Calculated properties

## clean InP(110) surface, surface P atom (bonded to 3 In; level with the surface's top heavy atom; one of 6 alike)
r²SCAN on r²SCAN+rVV10 geometries results
Bader charge on P in the ground state: -0.80 e
Bader atomic charge q(P) in the core-hole final state, hole charge counted: -0.83 e

## a-In–Ga–Zn–O with cation ratio In:Ga:Zn = 3:1:2, In atom (with a share of the trapped electrons; neighbours O at 2.11, 2.17 and 2.30 Å; nearest metal In at 2.82 Å; 3.38 Å from the defect) at interstitial H (charge -1; as a hydroxyl; nearest metals Zn at 2.2 Å, In at 2.5 Å, In at 2.7 Å, Ga at 3.3 Å and Ga at 3.3 Å)
LAK ΔSCF on r²SCAN geometries results
remark: not checked against measurements; a learned potential made the glass; the structure isn't a minimum in HSE06; it may ionize in a larger cell; metals trap two of the electrons, and in HSE06 such forms are almost never as stable as charge +1; includes a lasting rearrangement of the glass; without the cell's charged background, about 0.2 eV higher per unit of positive charge
core-electron binding energy shift ΔCEBE of In 3d from the In mean in the defect-free film: 0.00 eV

## gas-phase dissociative ionization e⁻ + AlMe3(SMe2) → AlMe3 + Me2S⁺ + 2 e⁻
PBE0-D3(BJ)//ωB97X-D3(BJ) results
remark: not checked against measurements
thermochemical threshold E$_{th}$(0 K): 9.21 eV

## S in place of one Si atom 0.3 Å below the Ni/Si-terminated NiSi(111) surface, axes b < a < c
r²SCAN+rVV10 on rescaled rev-vdW-DF2 geometries results
remark: the same calculation in rev-vdW-DF2 missed its lab check on pure metals
S_Si defect formation energy with chemical potentials from gas-phase H$_2$S minus H$_2$ for S and the elemental solid for Si: -0.49 eV
energy of segregation from the corresponding site 4.9 Å deep to this site (negative if favorable): -1.50 eV

## a-InGaZnO$_4$ obtained at a quenching rate of 270 K ps⁻¹, O atom (bonded to 4 In; 3.72 Å from the defect) at interstitial H (charge +1; as a hydroxyl; nearest metals Zn at 2.4 Å, Zn at 2.5 Å, Ga at 2.6 Å, In at 2.8 Å and Zn at 2.8 Å)
HSE06 on r²SCAN geometries results
remark: such values missed their lab check; a learned potential made the glass; includes a lasting rearrangement of the glass
¹⁷O quadrupolar coupling constant C_Q: 2.25 MHz

## elementary step CH$_2$CHCHCH$_2$* + * → CH$_2$CHCCH$_2$* + H* on Rh(111)
optB88-vdW//rev-vdW-DF2 results
remark: not checked against measurements
reaction energy at infinite separation of the adsorbed species: 0.06 eV

## gas-phase dissociation NiCp → Ni + Cp
PBE0-D3(BJ)//ωB97X-D3(BJ) results
remark: not checked against measurements
bond dissociation energy at 0 K: 2.69 eV

## bare Au(111), ordered monolayer of the alkyne C10H18 (R-C≡CH → RCC* + ½ H2, R = octyl), 3.92 molecules per nm², 2 per cell
rev-vdW-DF2 results
remark: this kind of calculation missed its lab check; such tilts were far too large; without the herringbone reconstruction
average cant angle of the tails, measured from the surface normal: 48 degrees

## [Ru(C$_6$H$_{12}$NO$_4$)(H$_2$O)$_2$]²⁺(aq), octahedral, doublet, ligand bound by 2 alcohol OH, 1 amine N and 1 carboxyl O, protonated at coordinated alcohol O ×2; ligand, in any protonation state: bicinate
ωB97M-V/SMD//B3LYP-D4 with 12 explicit outer waters results
combined IAO charge of all outer-sphere H2O molecules: 0.50 e

## a-In–Ga–Zn–O with cation ratio In:Ga:Zn = 5:1:6, Ga atom (bonded to 4 O; 3.17 Å from the defect) at an O vacancy (charge +2; the missing O was bonded to 2 In and 2 Zn; nearest metals Zn at 1.9 Å, In at 2.2 Å, In at 2.3 Å, Zn at 2.6 Å and Ga at 3.2 Å)
HSE06 on r²SCAN geometries results
remark: such values missed their lab check; a learned potential made the glass
⁷¹Ga quadrupole coupling C_Q (eQV_zz/h): 28.1 MHz

## amorphous In-Zn oxide (In:Zn = 2:1), In atom (bonded to 4 O; 3.34 Å from the defect) at an O vacancy (charge 0; the missing O was bonded to 3 In; nearest metals In at 1.4 Å, In at 2.1 Å, In at 2.4 Å, In at 3.3 Å and In at 3.3 Å)
LAK on r²SCAN geometries results
remark: such values missed their lab check, which had only other elements; a learned potential made the glass
nuclear quadrupole interaction constant C_Q(¹¹⁵In): -238 MHz

## the gas-phase dissociative ionization e⁻ + CH3C≡CH → CH3CC + H⁺ + 2 e⁻, parent molecule: propyne
CCSD(T)//ωB97X-D3(BJ) results
thermochemical threshold E$_{th}$(0 K): 19.30 eV

## formation of Rh(PF₃)₂* and SiH₃Cl* from RhCl(PF₃)₂* and SiH₃* on the Si-terminated (011) facet of MnP-type RhSi (b < a < c setting)
harmonic transition-state theory on r²SCAN+rVV10//rev-vdW-DF2 results
remark: the same calculation in rev-vdW-DF2 missed its lab check on barriers
log10 of the forward rate constant in s⁻¹ at 200 °C, per site at unit coverages: 1.6
log10 of the forward rate constant in s⁻¹ at 300 °C, per site at unit coverages: 3.6
log10 of the forward rate constant in s⁻¹ at 400 °C, per site at unit coverages: 5.0
log10 of the site-normalized backward rate constant in s⁻¹ at unit coverages, 300 °C: 9.1

## a-In–Ga–Zn–O with cation ratio In:Ga:Zn = 1:2:1, O atom (bonded to 1 In, 1 Ga and 1 Zn; 3.58 Å from the defect) at interstitial H (charge -1; as a hydroxyl; nearest metals Ga at 2.3 Å, In at 2.5 Å, Ga at 2.6 Å, In at 2.8 Å and Ga at 2.9 Å)
HSE06 on r²SCAN geometries results
remark: such values missed their lab check; a learned potential made the glass; it may ionize in a larger cell; metals trap two of the electrons, and in HSE06 such forms are almost never as stable as charge +1; includes a lasting rearrangement of the glass
¹⁷O quadrupolar coupling constant C_Q: 4.75 MHz

## uncovered, distorted (100) face of TaN in its cubic phase, surface Ta atom (bonded to 5 N, and to Br of the adsorbate; 0.5 Å below the adsorbate-free surface's top heavy atom) beside reacted HBr (split into Br (on Ta) and H (on Ta)), surface concentration Γ = 0.65 nm⁻²
r²SCAN on r²SCAN+rVV10 geometries results
remark: the thin slab distorts; the surface is metastable, as it has a lower form; other products may be lower
Bader charge on Ta in the ground state: 1.95 e
Bader atomic charge q(Ta) in the core-hole final state, hole charge counted: 1.45 e

## amorphous Al2O3 with 7.2 OH per nm², dicarbonyl(cyclopentadienyl)cobalt adsorbed, 1.11 nm² cell
transition-state theory on r²SCAN+rVV10 results
remark: not checked against measurements; includes a surface proton's move; one patch of a glass that a learned potential made; the slab has a lower form
k$_B$ T² d ln k$_{des}$/dT for molecular desorption at 250 °C: 0.81 eV
log₁₀ of the Arrhenius prefactor for desorption of the intact molecule, in s⁻¹, at 250 °C: 18.0
log10 of the molecular desorption rate constant in s⁻¹ at 150 °C: 8.4
log10 of the molecular desorption rate constant in s⁻¹ at 250 °C: 10.3
log10 of the molecular desorption rate constant in s⁻¹ at 350 °C: 11.5
log10 of the molecular desorption rate constant in s⁻¹ at 450 °C: 12.4